We ran DFT-PBE on Sr2SO [P4/mmm] (remark: doubtful: the cell and its end members may not have kept one structure) and found that its energy relative to the composition-weighted average of SrO and SrS in their Fm-3m forms is 225.1 meV/atom. We ran LAK on Sr4S3O [Pm-3m] (remark: doubtful: it includes the strain energy of another functional's geometry) and found that its energy relative to the composition-weighted average of SrO and SrS in their Fm-3m forms is 162.6 meV/atom.